The band of the O-H stretch of weakly hydrogen-bonded OH bonded to Si (the higher in wavenumber of 2 such; 2 modes per cell) at the reacting site before the step O-H* + SiH3(NiPr2) → O-SiH3* + HNiPr2 on α-cristobalite SiO2(101) with 4.9 single silanols per nm² (1.6 nm² cell) was studied in PBEsol (remark: not checked against measurements), where its infrared band strength per cell for out-of-plane polarisation equals 3.4 km/mol.
Within r2SCAN+rVV10, a surface F atom (bonded to Hf; 1.8 Å below the adsorbate-free surface's top heavy atom) beside intact adsorbed EtSH on a-HfO$_{2}$ (6.7 F/nm²) (surface concentration Γ = 0.84 nm⁻²) (remark: one small patch, and a learned potential made the glass; the surface is metastable, as it has a lower form) is found to have a bond length d(F-Hf) of 1.96 angstrom.